Simulation summary

| formula | space group | theory | result |
|---|---|---|---|
| Sc2NiSi2 | C2/m | r2SCAN | G-modulus 77 GPa; Young's modulus 191 GPa |
| TiAuIn | F-43m | r2SCAN | theoretical density 9.60 g/cm^3; ΔE vs. competing phases 1 meV atom⁻¹; cohesive energy (E_coh) 3.87 eV per atom |